DFT results

formula	space group	system	theory	remark	result
BaSiP₂	#15	T/K = 300	r2SCAN+rVV10	-	lattice thermal conductivity 1.1 W/(m K); isotopically pure lattice thermal conductivity 1.1 W/(m K); lattice thermal conductivity in 100 nm grains 0.91 W/(m K); lattice thermal diffusivity 0.74 mm²/s; isochoric heat capacity 1.47 MJ/(m³ K); heat capacity weighted anharmonic linewidth percent of frequency 3.6
Ba₂FeAs₂O₆	#12	-	r2SCAN+U	-	vibrational free energy (50 K) 52 meV/atom; vibrational free energy (100 K) 49 meV/atom; vibrational free energy (200 K) 33 meV/atom; vibrational free energy (298 K) 9 meV/atom; vibrational free energy (600 K) -103 meV/atom; vibrational free energy (1000 K) -308 meV/atom
Cu₂InAlTe₄	#82	-	HSE06 with spin–orbit coupling	-	undoped conductivity over relaxation time (900 K) 0.0014 ×10¹⁸ per Ω m s
Ag2MnSnS4	I-42m	-	r2SCAN	without LO-TO splitting	highest zone-center phonon frequency 327 cm⁻¹